Simulation summary

splitting of CH3C(CH2)(CH3)N* into co-products CH3C(CH3)N* and CH2* on the (321) face of molybdenum
functional: RPBE//rev-vdW-DF2
intrinsic activation energy of the surface step, from the adsorbed reactant: 0.67 eV

loss of one H atom from adsorbed CH3C to the surface, forming CH2C* and H*, on Si-terminated MoSi2(112) in the tetragonal phase
functional: r2SCAN+rVV10//rev-vdW-DF2
remark: the same calculation in rev-vdW-DF2 missed its lab check
intrinsic activation energy of the surface step, from the adsorbed reactant: 1.39 eV

reaction RuCp(CO)2* → Ru(CO)2* + (Cp)* on Ru(10-15)
functional: rev-vdW-DF2
remark: this method missed its lab check
intrinsic activation energy of the surface step, from the adsorbed reactant: 0.35 eV

the reaction SiHN(C(CH3)(NCH3))(CH3)* → Me-amd* + SiH* on Rh(111), Me-amd: N,N'-dimethylacetamidinate
functional: optB88-vdW//rev-vdW-DF2
remark: the same calculation in rev-vdW-DF2 missed its lab check
intrinsic activation energy of the surface step, from the adsorbed reactant: 0.23 eV

*C2H2 → *CHC + *H over Ir(111)
functional: r2SCAN+rVV10//rev-vdW-DF2
remark: the same calculation in rev-vdW-DF2 missed its lab check
intrinsic activation energy of the surface step, from the adsorbed reactant: 1.27 eV
transition-state energy referenced to the vapour-phase reactant: -2.11 eV

loss of one Br atom from adsorbed SiBrN(CH3)2 to the surface, forming SiN(CH3)2* and Br*, on Si-terminated NbSi2(10-12)
functional: r2SCAN+rVV10//rev-vdW-DF2
remark: the same calculation in rev-vdW-DF2 missed its lab check
intrinsic activation energy of the surface step, from the adsorbed reactant: 0.73 eV

*CCHCHC → *CCHCC + *H over Co(0001)
functional: rev-vdW-DF2
remark: this method missed its lab check
intrinsic activation energy of the surface step, from the adsorbed reactant: 1.34 eV

the reaction NO* → N* + O* on Co/Si-terminated CoSi(100)
functional: RPBE//rev-vdW-DF2
intrinsic activation energy of the surface step, from the adsorbed reactant: 1.24 eV